Computed values

SrReF₆ (R3̄)
functional: DD-RSH-CAM
highest spin moment of any atom: 1.924 μ_B

V2Cr3 (I4/mmm), +1% biaxial strain in the (110) plane
functional: MACE-MPA-0 (machine-learned potential)
total energy per atom referenced to zero strain: 2.665 meV/atom
mean in-plane stress (negative in compression): 3.409 GPa

Mg₂AsCl (P4/mmm)
functional: PET-MAD-S 1.6 (machine-learned potential)
cell volume per atom: 20 A^3/atom

BaAl2O4 (P6322)
functional: LDA
remark: without LO-TO splitting
maximum zone-center phonon frequency (no LO-TO splitting): 991 1/cm

Sc₃In₂Al₂N₇ (R3̄m), +1% biaxial strain in the (0001) plane
functional: PBEsol
cell volume per atom: 11 A^3/atom

α-Bi₂SeO₅, +1.6% uniaxial strain along [001]
functional: r2SCAN+D3(BJ)
total energy per atom referenced to zero strain: 1.129 meV/atom
uniaxial normal stress (compression negative): 1.433 GPa

MgCu2SiSe4 (I-42m)
functional: r2SCAN
CBM effective mass: 0.16 m0

Mg₃Cu₂Pb (P4/mmm)
functional: TM
cell volume per atom: 18 A^3/atom